Computed values

r²SCAN predicts that Sn-119 Moessbauer spectrometry of MgNiO9P2Sn in Pnma, No. 62 has a Sn isomer shift δ (vs. CaSnO3 or SnO2) of -0.01 mm/s, a Sn quadrupole splitting of 1.02 mm/s, a Sn-site V_zz of -10.7 ×10²¹ V/m² and a η of the EFG at Sn of 0.96.

r²SCAN gives GaPd5Sc2 in Pbam, No. 55 an E_f of -0.89 eV per atom.

r²SCAN gives CaCu2F9Tl3 in P-3m1, No. 164 a net magnetization of 0.10 T and a spin polarisation at the Fermi level of -100 %.

r2SCAN+U predicts that F6FeSr in P-1, No. 2 has an E_f of -2.95 eV per atom.

r²SCAN gives CmHP4O12 in P-1, No. 2 a mean net Bader charge per curium atom of 2.34 e, an average Bader charge of H of 0.68 e, an average Bader charge of P of 3.89 e and an average Bader charge of O of -1.55 e.

r2SCAN+rVV10 gives Cs4GeTe6 in P2_1/c, No. 14 a Ge-site V_zz of -4.80 ×10²¹ V/m², a η of the EFG at Ge of 0.43, a magnitude of e²qQ/h at the Ge site of 22.8 MHz and a highest zero-field quadrupole resonance frequency of the Ge nuclei of 3.74 MHz.

r2SCAN+U shifted to the HSE06 gap predicts that Ni6O7 in P-1, No. 2 has a theoretical optical absorption onset relative to E_g of 0.29 eV, a direct absorption onset at α = 10 μm⁻¹ of 2.24 eV, a direct absorption coefficient at 589 nm of 6.1 per μm and an ideal solar cell efficiency for a 0.5 μm thick absorber with direct absorption only of 19.3 %.

r²SCAN gives Na2O4PtZn in P2/m, No. 10 a m_h* (∥ b) of 0.75 m_0 and an effective mass of holes in the a direction of 1.5 m_0.

r²SCAN predicts that NbRu5Zr4 in P4/mmm, No. 123 has an imaginary part of the interband dielectric function at 3 eV of 24 and an imaginary part of the interband dielectric function at 5 eV of 15.

r2SCAN+U shifted to the HSE06 gap predicts that CoTi3V2(PO4)6 in P1 has a n(589 nm) at 35° from the a axis of 1.39, a n(589 nm) at 55° from the a axis of 1.91 and a refractive index (589 nm, 59° from c) of 1.91.

r²SCAN gives Al4Zr5 in P6_3/mcm, No. 193 a Fermi-level density of states of 0.68 per eV per atom.

r²SCAN gives BiPd2 in Cmc2_1, No. 36 an unscreened free-carrier plasma energy ħω_p of 3.04 eV, a Q_LSP (−ε′/ε″) at 633 nm of 0.34, an α_s (opaque sample) of 37 %, a visible light transmission (VLT) through a 10 nm film of 26 %, a width of the hyperbolic frequency range of 0.00 eV and an average interband ε₂ between 800 and 2500 nm of 55.